Computed values

We ran optB88-vdW on a sheet of HfSeTe (bilayer, one layer rotated by 180°, Te directly above Hf) and found that its electronic density of states near the Fermi level (within about 0.2 eV) is 0.215 states/eV per atom.